First-principles data

formula & symmetry & system & method & remark & result \\
\hline
GaAlAsSb & Pmm2 & Ge substituting for As, 1 in 8 & DFT-PBEsol & - & calculated HOMO-LUMO gap 0.000 eV \\
RuCoRh & P3m1 & - & WC & - & calculated band-gap energy 0.0 eV \\
tetragonal BaO2 & I4/mmm & (001) surface, 16.9 Å film & HSE06@PBE & - & valence band maximum below the vacuum level 5.7 eV \\
Co2PtNi4 & C2/m & - & DFT-r2SCAN & - & near-Fermi-level density of states (DOS, window half-width ≈ 0.4 eV) 1.119 states/eV per atom; spin polarisation near the Fermi level -73.08 %; largest local magnetic moment (spin contribution) 1.987 μ_B \\
CuGaI4 & C2/m & isolated sheet, 3 layers & PET-OMat-S+D3(BJ) (machine-learned potential) & - & cleavage energy E_cl 0.3 J/m² \\
TiNbCo4 & F-43m & molybdenum at the niobium position (Mo(Nb)), 1 in 4 & DFT-PBEsol & - & near-Fermi-level density of states (DOS, window half-width ≈ 0.4 eV) 1.486 states/eV per atom; spin polarisation near the Fermi level -4.61 %; largest local magnetic moment (spin contribution) 0.212 μ_B \\
CoNi2PdSi8 & Pmm2 & - & DFT-r2SCAN & - & theoretical density 5.211 g/cc; average nearest-neighbor distance 2.324 Å; a 3.834 Å; b-axis length 5.486 Å; unit-cell edge length c 7.688 Å; average distance between Ni and its 8 nearest neighbours 2.339 Å \\
ordered Ge1.5Si1.5N4 & P-6 & boron at the silicon position (B(Si)), 1 in 6 & DFT-PBEsol & - & calculated largest spacing between adjacent energy levels near the Fermi level 3.441 eV; calculated HOMO-LUMO gap 0.000 eV \\
InSn(010) & C2/m & 9.9 Å film & optB88-vdW & - & work function φ 4.1 eV \\
MgAg & P3m1 & - & DFT-PBE & doubtful & near-Fermi-level density of states (DOS, window half-width ≈ 0.4 eV) 0.279 states/eV per atom \\
titanium monosilicide(010) & Cmmm & 8.3 Å film & DFT-PBE & doubtful: it includes the strain energy of another functional's geometry & surface energy 1.1 J/m² \\
Co4Cu3 & P3m1 & nickel at the cobalt position (Ni(Co)) (site 8 of 8), 4.17% Ni & DFT-PBEsol & - & near-Fermi-level density of states (DOS, window half-width ≈ 0.4 eV) 0.793 states/eV per atom; spin polarisation near the Fermi level -49.72 %; net μ_spin per cell 36.54 μ_B; largest local magnetic moment (spin contribution) 1.632 μ_B \\
ordered Hg0.4Zn0.6S & Cm & neutral mercury-on-zinc antisite defect (Hg(Zn)) (site 3 of 3), 30-atom cell & DFT-HSE06 & - & calculated largest spacing between adjacent energy levels near the Fermi level 1.326 eV; calculated HOMO-LUMO gap 1.326 eV \\
V2MoO8 & - & Sn substituting for V (site 2 of 2) in a sheet, 1 in 6 & DFT-HSE06 & doubtful & electron affinity χ 6.7 eV \\
ordered PbSi1.5Ge2.5 & C2 & - & DFT-PBEsol & - & average distance between Pb and its 4 nearest neighbours 2.703 Å \\
Zr3Sn3N8 & R-3m & - & LAK & - & calculated largest spacing between adjacent energy levels near the Fermi level 2.482 eV; calculated HOMO-LUMO gap 2.482 eV \\
Ba3P4(010) & Fdd2 & 9.2 Å film & HSE06@PBE & - & electron affinity χ 1.9 eV \\
Rb4MoS4 & P-43m & neutral Rb vacancy, 36-atom cell & DFT-PBE & doubtful: the moment doesn't fit the electron count, so bands are partly filled on this k-mesh & net μ_spin per cell 5.768 μ_B; largest local magnetic moment (spin contribution) 1.520 μ_B \\
CuZnS2 & P-4m2 & - & PET-OMAD-S (machine-learned potential) & - & Voigt–Reuss–Hill shear modulus 18.05 GPa; VRH-averaged elastic modulus E 50.42 GPa; C11 110.4 GPa; C12 55.92 GPa; C13 76.11 GPa; C33 94.65 GPa \\
C54 TiSi2 & Fddd & (001) surface, 10.7 Å film & PET-OMat-S (machine-learned potential) & - & surface energy 1.7 J/m² \\
ordered Mg0.25Zn0.75O(010) & Cm & 6.5 Å film & DFT-r2SCAN & - & valence band maximum below the vacuum level 6.1 eV \\
CuAu-type In0.5Ga0.5As & - & germanium at the gallium position (Ge(Ga)), under +1.5% of biaxial strain in the (001) plane, 12.5% Ge & DFT-PBE & - & a 4.277 Å; unit-cell edge length c 5.936 Å; average of the 4 shortest interatomic distances from the doping site 2.571 Å; per-atom volume change ΔV/V_0 0.535 % \\
FePtGa2(110) & P4/mmm & 6.3 Å film & PW91 & doubtful & calculated band-gap energy 0.0 eV \\
MgGeBr6 & R3 & - & SevenNet-0+D3(BJ) (machine-learned potential) & without LO-TO splitting & highest Γ-point phonon frequency 257 cm-1 \\